Calculated properties

(110)-oriented GeIrMnRu surface in F-43m, cubic, 8.5 Å thick; DFT (r2SCAN); work function φ: 4.7 eV
Ba2Br2HgO2 in C2/m, monoclinic, Br-site Te, 1 in every 8 substituted; optPBE-vdW; total spin moment ms of the cell: 0.999 μ_B; maximum local spin moment: 0.354 μ_B
HfMnIr2 in Pmmm, neutral Hf-on-Ir antisite (site 2 of 2), 32-atom cell, from the pure elements; DFT (r2SCAN); E_f: 2.2 eV
Ba2Pd4Sb3Sc in C222, orthorhombic, Ba-site La, 1 in every 6 substituted; DFT (r2SCAN); substitutional energy: -0.5 eV